Computed values

With HSE06, we obtain for a F substitutional on O complexed with a H interstitial defect in alpha-alumina (charge -1, spin 1/2, about C1 symmetry, nucleus: Al with 5 O at 1.85 to 2.13 Å, with the most spin) (remark: this charge is never the stable one; the isotropic part lacks core polarization) an aluminum-27 A-tensor principal value closest to zero of 927 MHz, an intermediate-magnitude principal component of A(²⁷Al) of 929 MHz and a largest-magnitude principal component of A(²⁷Al) of 1020 MHz. Calculations on N on Al's site in wurtzite AlN in P63mc (charge -2, spin 1, about Cs symmetry, nucleus: Al with 4 N at 1.86 to 1.92 Å, 2.89 Å from the atom with the most spin) with HSE06 (remark: the isotropic part lacks core polarization) yield an aluminum-27 A-tensor principal value closest to zero of 29.6 MHz, an intermediate-magnitude principal component of A(²⁷Al) of 29.8 MHz and a largest-magnitude principal component of A(²⁷Al) of 40.4 MHz.